compound, space group, functional, volume [A^3/atom]
Mn2CaN2, Immm, r²SCAN, 13.2
HgBaAsF, P4/nmm, r²SCAN, 23.4
EuPb2P2, P63/mmc, r2SCAN+rVV10, 30.3
SrSi6, Cmcm, r²SCAN, 19.3